First-principles data

formula & space group & case & functional & result \\
\hline
monoclinic K$_{2}$Te$_{3}$Zr & P2$_{1}$/c, #14 & - & Boltzmann equation in r²SCAN+rVV10 & mean relative spectral width of the phonon modes at room temperature from Boltzmann transport theory at the r²SCAN level 9.47 % \\
cubic S$_{4}$Tl$_{3}$V & I$\bar{4}$3m, #217 & - & Boltzmann equation in r²SCAN & mean relative spectral width of the phonon modes at room temperature from Boltzmann transport theory at the r²SCAN level 14.90 % \\
trigonal Cl$_{6}$VZr & P$\bar{3}$1c, #163 & temperature: 300 & Boltzmann equation in r²SCAN+D3 & mean relative spectral width of the phonon modes at room temperature from Boltzmann transport theory at the r²SCAN level 1.83 %; relative coherence contribution to the lattice thermal conductivity at room temperature (BTE, r2SCAN) 6.29 % \\
monoclinic Hg$_{2}$Se$_{3}$Zn & Cc, #9 & - & Boltzmann equation in r²SCAN+rVV10 & mean relative spectral width of the phonon modes at room temperature from Boltzmann transport theory at the r²SCAN level 8.09 % \\
monoclinic Al$_{2}$GeH$_{2}$O$_{6}$ & C2/c, #15 & - & Boltzmann equation in r²SCAN & mean relative spectral width of the phonon modes at room temperature from Boltzmann transport theory at the r²SCAN level 38.34 % \\
orthorhombic CdCl$_{4}$Li$_{2}$ & Imma, #74 & - & Boltzmann equation in r²SCAN & mean relative spectral width of the phonon modes at room temperature from Boltzmann transport theory at the r²SCAN level 10.03 % \\
rhombohedral BRbS$_{2}$ & R$\bar{3}$c, #167 & - & Boltzmann equation in r²SCAN & mean relative spectral width of the phonon modes at room temperature from Boltzmann transport theory at the r²SCAN level 18.86 % \\
Tb$_2$CTe & R$\bar{3}$m, rhombohedral & temperature: 300 & Boltzmann equation in r²SCAN & mean relative spectral width of the phonon modes at room temperature from Boltzmann transport theory at the r²SCAN level 2.50 %; relative coherence contribution to the lattice thermal conductivity at room temperature (BTE, r2SCAN) 2.00 % \\
rhombohedral AsBi$_{3}$Te$_{6}$ & R3m, #160 & - & Boltzmann equation in r²SCAN+rVV10 & mean relative spectral width of the phonon modes at room temperature from Boltzmann transport theory at the r²SCAN level 23.19 % \\
NaAlSe2 & I4/mcm & - & Boltzmann equation in r²SCAN & mean relative spectral width of the phonon modes at room temperature from Boltzmann transport theory at the r²SCAN level 9.70 % \\
Sc2GeSe & I41/amd & temperature: 300 & Boltzmann equation in r²SCAN+rVV10 & mean relative spectral width of the phonon modes at room temperature from Boltzmann transport theory at the r²SCAN level 0.50 %; relative coherence contribution to the lattice thermal conductivity at room temperature (BTE, r2SCAN) 2.00 % \\
Pb2O(SO4) & C2/m & - & Boltzmann equation in r²SCAN & mean relative spectral width of the phonon modes at room temperature from Boltzmann transport theory at the r²SCAN level 23.65 % \\
monoclinic Cd$_{2}$O$_{6}$TeTl$_{2}$ & C2/m, #12 & - & Boltzmann equation in r²SCAN & mean relative spectral width of the phonon modes at room temperature from Boltzmann transport theory at the r²SCAN level 13.66 % \\
CsHS3 & P21 & - & Boltzmann equation in r²SCAN+rVV10 & mean relative spectral width of the phonon modes at room temperature from Boltzmann transport theory at the r²SCAN level 10.21 % \\
orthorhombic Ag$_{2}$Cl$_{2}$I & Immm, #71 & - & Boltzmann equation in r²SCAN+rVV10 & mean relative spectral width of the phonon modes at room temperature from Boltzmann transport theory at the r²SCAN level 7.80 % \\
monoclinic Ag$_{4}$Se$_{5}$Te & Pm, #6 & temperature: 300 & Boltzmann equation in r²SCAN+rVV10 & mean relative spectral width of the phonon modes at room temperature from Boltzmann transport theory at the r²SCAN level 24.81 % \\
orthorhombic SeSi$_{2}$ & Cmce, #64 & temperature: 300, grain: 20 & Boltzmann equation in r²SCAN & mean relative spectral width of the phonon modes at room temperature from Boltzmann transport theory at the r²SCAN level 0.78 %; relative coherence contribution to the lattice thermal conductivity at room temperature (BTE, r2SCAN) 1.16 % \\
orthorhombic CsNO$_{3}$ & Pmmn, #59 & - & Boltzmann equation in r²SCAN & mean relative spectral width of the phonon modes at room temperature from Boltzmann transport theory at the r²SCAN level 54.22 % \\
antiperovskite AuK$_{3}$O & - & - & Boltzmann equation in r²SCAN & mean relative spectral width of the phonon modes at room temperature from Boltzmann transport theory at the r²SCAN level 24.19 % \\
orthorhombic N$_{2}$Nb$_{3}$ & Immm, #71 & temperature: 300 & Boltzmann equation in r²SCAN & mean relative spectral width of the phonon modes at room temperature from Boltzmann transport theory at the r²SCAN level 0.35 %; relative coherence contribution to the lattice thermal conductivity at room temperature (BTE, r2SCAN) 0.37 % \\
Mo3N2 & C2/m & temperature: 300 & Boltzmann equation in r²SCAN & mean relative spectral width of the phonon modes at room temperature from Boltzmann transport theory at the r²SCAN level 0.81 %; relative coherence contribution to the lattice thermal conductivity at room temperature (BTE, r2SCAN) 1.53 % \\
cubic SbSc$_{3}$Te$_{3}$ & Pm$\bar{3}$m, #221 & temperature: 300 & Boltzmann equation in r²SCAN & mean relative spectral width of the phonon modes at room temperature from Boltzmann transport theory at the r²SCAN level 1.36 %; relative coherence contribution to the lattice thermal conductivity at room temperature (BTE, r2SCAN) 2.74 % \\
HfVO4 & P2/c & temperature: 300 & Boltzmann equation in r²SCAN & mean relative spectral width of the phonon modes at room temperature from Boltzmann transport theory at the r²SCAN level 1.89 %; relative coherence contribution to the lattice thermal conductivity at room temperature (BTE, r2SCAN) 4.96 % \\
rhombohedral Ag$_{3}$SbTe$_{3}$ & R3c, #161 & temperature: 300 & Boltzmann equation in r²SCAN+rVV10 & mean relative spectral width of the phonon modes at room temperature from Boltzmann transport theory at the r²SCAN level 43.60 % \\
orthorhombic Br$_{4}$Li$_{2}$Mg & Cmmm, #65 & - & Boltzmann equation in r²SCAN+rVV10 & mean relative spectral width of the phonon modes at room temperature from Boltzmann transport theory at the r²SCAN level 12.80 % \\
Na3BS3 & C2/c & - & Boltzmann equation in r²SCAN & mean relative spectral width of the phonon modes at room temperature from Boltzmann transport theory at the r²SCAN level 22.72 % \\
monoclinic CuGaMnSe$_{3}$ & Cc, #9 & temperature: 300 & Boltzmann equation in r²SCAN & mean relative spectral width of the phonon modes at room temperature from Boltzmann transport theory at the r²SCAN level 2.30 %; relative coherence contribution to the lattice thermal conductivity at room temperature (BTE, r2SCAN) 4.00 % \\
rhombohedral SeSn$_{8}$Te$_{7}$ & R3m, #160 & - & Boltzmann equation in r²SCAN+rVV10 & mean relative spectral width of the phonon modes at room temperature from Boltzmann transport theory at the r²SCAN level 3.35 % \\
monoclinic MgO$_{32}$Si$_{16}$ & P2/m, #10 & - & Boltzmann equation in r²SCAN & mean relative spectral width of the phonon modes at room temperature from Boltzmann transport theory at the r²SCAN level 8.44 % \\
trigonal AgTe$_{2}$Tm & P$\bar{3}$m1, #164 & - & Boltzmann equation in r²SCAN & mean relative spectral width of the phonon modes at room temperature from Boltzmann transport theory at the r²SCAN level 12.26 % \\
tetragonal In$_{3}$S$_{6}$Sc & I4$_{1}$/amd, #141 & temperature: 300 & Boltzmann equation in r²SCAN & mean relative spectral width of the phonon modes at room temperature from Boltzmann transport theory at the r²SCAN level 2.70 %; relative coherence contribution to the lattice thermal conductivity at room temperature (BTE, r2SCAN) 13.00 % \\
Sc4Cr2O9 & P-3c1 & temperature: 300 & Boltzmann equation in r²SCAN & mean relative spectral width of the phonon modes at room temperature from Boltzmann transport theory at the r²SCAN level 1.18 %; relative coherence contribution to the lattice thermal conductivity at room temperature (BTE, r2SCAN) 5.11 % \\